r2SCAN meta-GGA predicts that Si occupying one C site near the interface between (11-20)-oriented 4H-SiC and its SiO2 overlayer (in 4H-SiC, 0.5 Å from interface 1, site coordinated by 4 Si) (remark: one site in one model; includes a wider rearrangement of the stack; involves a charge that breaks a bond of the interface's own; the same calculation in HSE06 missed its lab check) has a U_eff (q = +1) of 0.43 eV, a U_eff (q = 0) of 1.77 eV and a U_eff (q = -1) of 0.10 eV.